DFT results

HgZnSeTe [P3m1]; SevenNet-0 (machine-learned potential); elastic stiffness c44: 10.70 GPa; Poisson's ratio (Voigt–Reuss–Hill average): 0.372; polycrystalline P-wave velocity: 2.946 km/s; transverse acoustic velocity v_T in polycrystalline form: 1.329 km/s; Debye temperature (elastic): 143.5 K